Simulation summary

Crystal  Functional  Remark  Reaction energy (each species adsorbed separately) [eV]
loss of the cyclo-C(CHCH3)CHCHCHCHCH ligand from Ru(cyclo-C(CHCH3)CHCHCHCHCH)(CH2CHCHCH2)* to the Ru(10-11) surface, leaving Ru(CH2CHCHCH2)*  rev-vdW-DF2  this method puts whole depositions too far uphill; a bond is so stretched that an adsorbate may be little more than its pieces  -0.36